| Compound | Case | Theory | Remark | BDE at 0 K [eV] |
|---|---|---|---|---|
| reaction GaCl3(AsH3)(g) → GaCl3(g) + AsH3(g) | - | CCSD(T)//ωB97X-D3(BJ) | not checked against measurements | 0.52 |
| the gas-phase dissociation Se(iPr)2 → Se(iPr) + iPr | - | CCSD(T)//ωB97X-D3(BJ) | not checked against measurements | 2.60 |
| gas-phase dissociation Hf(OiPr)2 → Hf(OiPr) + OiPr | - | ωB97M-V//ωB97X-D3(BJ) | not checked against measurements | 5.22 |
| reaction Ir(CO)2(NO)(g) → Ir(CO)2(g) + NO(g) | - | ωB97M-V//ωB97X-D3(BJ) | not checked against measurements; unsure, as CCSD(T) disagrees | 1.69 |
| gas-phase dissociation TiCl2(NMe2) → TiCl2 + NMe2 | - | CCSD(T)//ωB97X-D3(BJ) | not checked against measurements | 3.71 |
| the gas-phase dissociation SiMe2F2 → SiMe2F + F | - | ωB97M-V//ωB97X-D3(BJ) | not checked against measurements | 7.05 |
| the gas-phase dissociation C3H6 → C2H3 + CH3 | parent molecule: propene | B2GP-PLYP-D3(BJ)//ωB97X-D3(BJ) | not checked against measurements | 4.24 |
| the gas-phase dissociation 1,3,5-C6H3F3 → C6H2F3 (SMILES Fc1[c]c(F)cc(F)c1) + H | parent molecule: 1,3,5-trifluorobenzene | r²SCAN-D4//ωB97X-D3(BJ) | not checked against measurements | 4.85 |
| the gas-phase dissociation V(OiPr) → V + OiPr | - | PBE0-D3(BJ)//ωB97X-D3(BJ) | not checked against measurements; a ground state's spin is unsure | 4.20 |
| gas-phase dissociation In(C5Me5)Me2 → In(C5Me5)Me + CH3 | - | ωB97M-V//ωB97X-D3(BJ) | not checked against measurements | 2.48 |
| gas-phase dissociation SnMeF → SnMe + F | - | ωB97M-V//ωB97X-D3(BJ) | not checked against measurements | 5.08 |
| the gas-phase dissociation AlMe2(NMe2) → AlMe2 + NMe2 | - | ωB97M-V//ωB97X-D3(BJ) | not checked against measurements | 4.14 |
| unimolecular decomposition of WO2H2(g) to W(O)H2(g) and O(g) | - | PBE0-D3(BJ)//ωB97X-D3(BJ) | not checked against measurements | 7.29 |
| dissociation of gaseous N2H4 into two NH2 fragments | parent molecule: hydrazine | CCSD(T)//ωB97X-D3(BJ) | not checked against measurements | 2.68 |
| the gas-phase dissociation MoOCl(OH) → MoOCl + OH | - | CCSD(T)//ωB97X-D3(BJ) | not checked against measurements; some of this molecule's thresholds have a large triples correction | 4.55 |
| the gas-phase dissociation CF2ICF2I → CF2ICFI + F | parent molecule: tetrafluoro-1,2-diiodoethane | r²SCAN-D4//ωB97X-D3(BJ) | not checked against measurements | 4.65 |